DFT results

GaInTi₆N₂ [Fm3̄m, #225] was studied in HISS (remark: doubtful: the cell and its end members may not have kept one structure), where its energy of mixing ΔE_mix (reference states: Ti₃InN and Ti₃GaN, both in space group Pm3̄m) equals 9.007 meV per atom.